Calculated properties

Pd₅BH₄ (C2/m) by linear response in r2SCAN -> electron-phonon coupling λ 0.49
Mg₂TiN₂ (P-3m1), spin-orbit: if heavy by linear response in r2SCAN -> electron-phonon coupling λ 0.36
Sc₄TiTaMo₄C₁₀ (R3m) by linear response in r2SCAN -> electron-phonon coupling λ 1.78
YNiBe₂ (R-3m), spin-orbit: if heavy by linear response in r2SCAN -> electron-phonon coupling λ 0.50
Nb2Ge (I4/mcm) by linear response in r2SCAN -> electron-phonon coupling λ 0.72
Li₃BO (R-3m) by linear response in PBEsol -> electron-phonon coupling λ 0.47
vanadium monoboride (VB) (I4₁/amd), spin-orbit: if heavy by linear response in r2SCAN -> electron-phonon coupling λ 0.23
Sc₄InSe₆ (Cmcm) by linear response in r2SCAN -> electron-phonon coupling λ 0.27